With r2SCAN with HSE06 band edges, we obtain for Si on Hf's site in HfO2 in Pca21 (remark: the host's gap may be too narrow) an ε(-/2-) − Ev of 5.01 eV and an Ec − ε(-/2-) of 1.07 eV.
With DD-r2SCAN, we obtain for the P_Ge–V_Si center in zinc-blende Si0.5Ge0.5 (chemically ordered alloy, most stable configuration at every charge state) (remark: not checked against measurements) an ε(+/0) − Ev of 0.09 eV, a pressure coefficient of the (+1/0) transition level relative to the valence band maximum of -21 meV/GPa and a pressure derivative of the (+1/0) level depth below the conduction-band minimum of 4 meV/GPa.
With HSE06, we obtain for the W_i defect in diarsenic triselenide in #12 (remark: a lower state may be missing; spin-orbit coupling matters here, and is left out; less sure for a partly filled d or f shell; a charge may not be stable; an unsure finite-size correction; this method missed its lab check) an ε(5+/4+) − Ev of 0.04 eV and an Ec − ε(5+/4+) of 0.98 eV.
Calculations on a vanadium atom replacing one tungsten atom in a freestanding 2H-phase WSe2 monolayer biaxially stretched by 2% with dielectric-dependent range-separated hybrid r2SCAN (remark: such values missed their lab check) yield an ε(0/-) − Ev of 0.96 eV, an Ec − ε(0/-) of 1.33 eV and an ε(0/-1) − E_vac of -4.89 eV.
With PBEsol on r2SCAN geometries, we obtain for one additional In atom in normal-density a-SiO2 (bond-switching model) (ensemble mean over amorphous models, lowest-energy site in each) (remark: not checked against measurements; the glass is a bond-switching model) an ε(+/0) − Ev of 4.74 eV.
Calculations on a substitutional vanadium dopant in elemental silicon with DD-RSH-CAM (remark: not converged with the cell's size; less sure for a partly filled d or f shell; a charge may not be stable; this method missed its lab check) yield an ε(+/0) − Ev of 0.00 eV and an Ec − ε(+/0) of 1.08 eV.
With HSE06 + a hydrogenic model with r2SCAN's band mass, we obtain for the Ti_i defect in B20 ruthenium monosilicide (remark: an unsure finite-size correction; a lower state may be missing; the guest may have taken a host atom's site; spin-orbit coupling matters here, and is left out; less sure for a partly filled d or f shell; a level near a band edge may be too shallow; this method missed its lab check) an ε(2+/+) − Ev of 0.71 eV and an Ec − ε(2+/+) of 0.04 eV.
With DD-RSH-CAM, we obtain for interstitial Cr in Ta3N5 in Cmcm (remark: a lower state may be missing; less sure for a partly filled d or f shell; this method missed its lab check) an ε(3+/2+) − Ev of 0.75 eV and an Ec − ε(3+/2+) of 1.55 eV.
Calculations on interstitial O in amorphous In-Ga-Zn oxide (In:Ga:Zn = 2:1:2) (at a site where it rests at charge 0 as a peroxide ion, with O bonded to Zn at 2.10 Å, In at 2.20 Å, In at 2.21 Å, and O bonded to In at 2.28 Å, In at 2.41 Å, In at 2.51 Å) with r2SCAN (remark: a learned potential made the glass; not checked against measurements, and a related check on crystals missed; one site in one model) yield an ε(0/2-) − Ev of 0.53 eV.
Calculations on the Y_Al–V_Al center in aluminium nitride (spin state with total moment 1 μB for defect charge -2 and 0 μB for defect charge -3, metastable form of the defect at charge -2) with HISS (remark: this method missed its lab check) yield an ε(2-/3-) − Ev of 3.15 eV and an Ec − ε(2-/3-) of 3.46 eV.
Calculations on the Te_O defect in α-quartz silicon(IV) oxide in #154 (total magnetic moment 1 μB for q = +3 and 2 μB for q = +2) with HISS (remark: it has rearranged away from the named sites; an unsure charge correction; this method missed its lab check) yield an ε(3+/2+) − Ev of 1.21 eV and an Ec − ε(3+/2+) of 7.76 eV.
With HSE06, we obtain for freestanding 1T-HfS2 monolayer with one F adatom (remark: the same atoms are lower as another defect; such values missed their lab check) an ε(+/-) − Ev of 0.43 eV, an Ec − ε(+/-) of 1.75 eV and an ε(+1/-1) − E_vac of -6.62 eV.
Calculations on the Si_i defect in 4H-carborundum (spin state with total moment 0 μB for defect charge +4 and 1 μB for defect charge +3, metastable form of the defect at charge +3) with DD-r2SCAN (remark: one charge is never the lowest (negative U); an unsure charge correction) yield an ε(4+/3+) − Ev of 1.94 eV and an Ec − ε(4+/3+) of 1.57 eV.
With r2SCAN+rVV10 + spin-orbit coupling, we obtain for Br adsorbed on free-standing single-layer h-BN (remark: such values missed their lab check) an ε(+/0) − Ev of -0.94 eV, an ε(+1/0) − E_vac of -6.98 eV, an ε(0/-) − Ev of 2.06 eV and an ε(0/-1) − E_vac of -3.98 eV.
With G₀W₀@r2SCAN + r2SCAN relaxation energies, we obtain for the Ag_i defect in rutile tin(IV) oxide in #136 (remark: a lower state may be missing; less sure for a partly filled d or f shell; the host's gap may be too narrow; not converged with the cell's size; not checked against measurements) an ε(2+/+) − Ev of 1.20 eV.
With DD-RSH-CAM, we obtain for interstitial N in ZrO2 in Pca21 (remark: a lower state may be missing; this method missed its lab check) an ε(-/3-) − Ev of 4.18 eV and an Ec − ε(-/3-) of 2.29 eV.
With HSE06, we obtain for Ir on Si's site in β-Si3N4 in P63/m (net spin 1 μB at charge 0 and 2 μB at charge -1) (remark: the spin is unsure) an ε(0/-) − Ev of 2.74 eV and an Ec − ε(0/-) of 3.03 eV.
Calculations on a single Cu impurity in carbon-doped silicon oxide (SiCOH) with 25% CH2 bridging (ensemble mean over amorphous models, lowest-energy site in each) with DD-PBE0 on r2SCAN geometries (remark: not checked against measurements; the glass is a bond-switching model) yield an ε(+/-) − Ev of 5.34 eV.
With HISS, we obtain for Pb on Ga's site in wurtzite GaN in P63mc (net spin 1 μB at charge 0 and 0 μB at charge -1) (remark: this method missed its lab check) an ε(0/-) − Ev of 3.53 eV and an Ec − ε(0/-) of 0.52 eV.
With HSE06, we obtain for substrate-free 1L black phosphorus (phosphorene) with one adsorbed Sb atom (remark: such values missed their lab check) an ε(+/0) − Ev of 0.72 eV, an Ec − ε(+/0) of 0.88 eV, an ε(+1/0) − E_vac of -4.74 eV, an ε(0/-) − Ev of 1.48 eV, an Ec − ε(0/-) of 0.11 eV and an ε(0/-1) − E_vac of -3.97 eV.
Calculations on the Ti_Ga–O_i center in β-gallium sesquioxide (lowest-energy configuration for each charge state) with DD-r2SCAN (remark: not checked against measurements) yield an ε(+/-) − Ev of 3.13 eV, a pressure coefficient of the (+1/-1) transition level relative to the valence band maximum of 13 meV/GPa and a pressure derivative of the (+1/-1) level depth below the conduction-band minimum of 32 meV/GPa.
Calculations on the S_Ge defect in germanium (total magnetic moment 0 μB for q = +2 and 1 μB for q = +1) with DD-r2SCAN yield an ε(2+/+) − Ev of 0.19 eV and an Ec − ε(2+/+) of 0.52 eV. In experiments on Ge (Fd-3m), the defect level below the conduction band is 590 meV (for S, substitutional double donor, singly ionised state D+ (+/++)) and the defect level below the conduction band is 590 meV (for S, double donor, singly ionised state D+ (+/++), substitutional).
Calculations on a vacancy of N in Si2N2O in Cmc21 (net spin 0 μB at charge +3 and 1 μB at charge +2) with HISS (remark: the same atoms are lower as another defect; one charge is never the lowest (negative U); this method missed its lab check) yield an ε(3+/2+) − Ev of 1.35 eV and an Ec − ε(3+/2+) of 6.08 eV.
Calculations on the Sb_W defect in 2H-tungsten(IV) sulfide in #194 with HSE06 (remark: this method missed its lab check) yield an ε(0/-) − Ev of 0.26 eV and an Ec − ε(0/-) of 1.33 eV.
Calculations on the H_i defect in cubic scandium sesquioxide with r2SCAN with HSE06 band edges (remark: a lower state may be missing; the host's gap may be too narrow) yield an ε(+/-) − Ev of 3.62 eV and an Ec − ε(+/-) of 2.07 eV.
With r2SCAN with HSE06 band edges, we obtain for As on Ba's site in tetragonal BaTiO3 in P4mm (remark: the perfect host is probably unstable at 0 K; the host's gap is unsure) an ε(2+/+) − Ev of 0.62 eV and an Ec − ε(2+/+) of 2.69 eV.
Calculations on Zn on In's site in InGaZnO4 in P2/m (with its cations ordered, in its lowest form at each charge) with DD-r2SCAN (remark: its two charges lie on unlike sites or axes; not checked against measurements) yield an ε(0/-) − Ev of 0.95 eV, a pressure coefficient of the (0/-1) transition level relative to the valence band maximum of 1 meV/GPa and a pressure derivative of the (0/-1) level depth below the conduction-band minimum of 22 meV/GPa.
Calculations on interstitial K in zinc-blende AlAs in F-43m with r2SCAN with HSE06 band edges + a hydrogenic model with r2SCAN's band mass (remark: a lower state may be missing) yield an ε(+/0) − Ev of 2.05 eV and an Ec − ε(+/0) of 0.04 eV.
With r2SCAN with HSE06 band edges, we obtain for the As_i defect in gallium monophosphide (remark: a lower state may be missing; a charge may not be stable; the guest may have taken a host atom's site) an ε(2+/+) − Ev of 0.12 eV and an Ec − ε(2+/+) of 2.14 eV.
Calculations on an interstitial metal atom, Co, in organosilicate low-k dielectric (SiCOH) with [CH3]/[Si] = 2/3 (ensemble mean over amorphous models, lowest-energy site in each) with PBEsol on r2SCAN geometries (remark: not checked against measurements; the glass is a bond-switching model) yield an ε(2+/+) − Ev of 1.03 eV, an ε(+/0) − Ev of 3.52 eV and an ε(0/-) − Ev of 4.39 eV.
Calculations on the As_i defect in B-ditantalum pentoxide with G₀W₀@r2SCAN + r2SCAN relaxation energies (remark: a lower state may be missing; an unsure finite-size correction; the host's gap is unsure; not converged with the cell's size; not checked against measurements) yield an ε(5+/3+) − Ev of 2.71 eV.
Calculations on W on Ti's site in cubic SrTiO3 in Pm-3m with HSE06 + a hydrogenic model with r2SCAN's band mass (remark: spin-orbit coupling matters here, and is left out; less sure for a partly filled d or f shell; the host's gap is unsure) yield an ε(2+/+) − Ev of 3.33 eV, an Ec − ε(2+/+) of 0.00 eV, an ε(+/0) − Ev of 3.33 eV and an Ec − ε(+/0) of 0.00 eV.